When TiTaSi2 (P21/m) is calculated with PBEsol, the compression modulus is 185 GPa.
We ran r2SCAN+rVV10 on TlInCl2 (P213) and found that its compression modulus is 21 GPa.
We ran r2SCAN+rVV10 on Al6GeTcSi16O48 (P1) and found that its compression modulus is 57 GPa.
When CsPd14AgBS2 (P3) is calculated with r2SCAN, the compression modulus is 68 GPa.
When GaCo7 (Fm-3m) is calculated with r2SCAN, the compression modulus is 198 GPa.
We ran r2SCAN on BaCuSi (P63/mmc) and found that its compression modulus is 54 GPa.
We ran r2SCAN+rVV10 on MoTaRbSe4 (Pmm2) and found that its compression modulus is 48 GPa.
When Sr2NiSbO6 (I4/m) is calculated with r2SCAN, the compression modulus is 151 GPa.
We ran r2SCAN on Nb3TaLi4O12 (R3) and found that its compression modulus is 121 GPa.
We ran r2SCAN+rVV10 on CuLu2CsTeSe3 (P3m1) and found that its compression modulus is 52 GPa.
We ran r2SCAN+rVV10 on Ca2TeSe (Pmmn) and found that its compression modulus is 47 GPa.
When Ir3Ti2Sc (C2/m) is calculated with PBEsol, the compression modulus is 221 GPa.
When TaTiTe4 (P2/m) is calculated with r2SCAN+rVV10, the compression modulus is 33 GPa.
We ran r2SCAN on Ti5Si3Te (C2/c) and found that its compression modulus is 127 GPa.
We ran r2SCAN on Zn5Re2N8 (P-42m) and found that its compression modulus is 127 GPa.
We ran r2SCAN+rVV10 on Sc24KTe27 (C2/m) and found that its compression modulus is 61 GPa.
We ran r2SCAN+rVV10 on BeZn2S3 (Cc) and found that its compression modulus is 86 GPa.
When Nd2(C2H10N2)(SO4)4 (P-1) is calculated with r2SCAN+D4, the compression modulus is 46 GPa.
We ran r2SCAN on In2PtPd (Cmcm) and found that its compression modulus is 126 GPa.
When HfMoC2 (P63/mmc) is calculated with r2SCAN, the compression modulus is 305 GPa.
When CuPd(HCO3)(NO3)3 (P2_1) is calculated with r2SCAN+U+rVV10, the compression modulus is 15 GPa.
We ran r2SCAN on NbO5As (Pna2_1) and found that its compression modulus is 56 GPa.
When Y3SrSi4 (Pmmn) is calculated with PBEsol, the compression modulus is 72 GPa.
When Ga12IrSm4 (Im-3m) is calculated with r2SCAN, the compression modulus is 89 GPa.